DFT results

Q: What does EV93 give for the (100) surface of Li2O (P42/mnm) (10.7 Å film)?
A: The electron affinity is 1.19 eV.

Q: What does HISS give for the (100) surface of ZrTi2SiO8 (Cmmm) (9.5 Å film)?
A: The electron affinity is 4.75 eV.

Q: What does HISS give for the (110) face of Ga2GeTe (I-42d) (film thickness 8.4 Å)?
A: The electron affinity is 3.81 eV.

Task: estimate the N12 result for a selenium-for-sulfur substitution (site 3 of 5) in a sheet of ordered Hf0.6Ti0.4S2 (1-in-20 replacement).
Answer: electron affinity 5.42 eV

Task: estimate the LDA result for the (010) face of Cs4PtO4 (C2/m) (film thickness 6.6 Å).
Answer: electron affinity 1.44 eV

Task: estimate the LDA result for S substituting for O in a sheet of GeO (1 in 16) (remark: doubtful).
Answer: electron affinity 3.23 eV

Task: estimate the PBEsol result for the (010) surface of MgHg4STe4 (Imm2) (9.1 Å film).
Answer: electron affinity 4.22 eV

Q: What does r2SCAN give for the (100) surface of YSc4AlN6 (C2/m) (14.2 Å film)?
A: The electron affinity is 2.84 eV.

Q: What does HISS give for the (010) surface of InAlSe2 (Cc) (8.7 Å film)?
A: The electron affinity is 3.12 eV.

Task: estimate the HSE06 result for the (100) face of ordered Mg0.4Cd0.4Zn0.2S (Imm2) (film thickness 4.0 Å).
Answer: electron affinity 3.19 eV

Task: estimate the PBEsol result for a neutral vacancy on the zirconium sublattice in a sheet of ordered Zr0.75Ti0.25S2 (supercell of 36 atoms).
Answer: electron affinity 5.43 eV

Q: What does HSE06 give for the (010) face of Cs2TlAs (Amm2) (film thickness 8.4 Å)?
A: The electron affinity is 2.18 eV.

Q: What does PBEsol+SOC give for the (10-10) surface of Cs2LiCrBr6 (P-3m1) (6.4 Å film)?
A: The electron affinity is 3.63 eV.

Task: estimate the LDA result for the (110) face of MgVO3 (Cmcm) (film thickness 9.3 Å).
Answer: electron affinity 3.83 eV

Q: What does PBEsol give for the (11-20) face of ordered Mg0.4Zn0.6S0.2Te0.8 (R3m) (film thickness 8.6 Å)?
A: The electron affinity is 3.39 eV.

Q: What does HSE06 give for the (100) face of CoPTe (Pmn21) (film thickness 7.2 Å) (remark: doubtful)?
A: The electron affinity is 4.57 eV.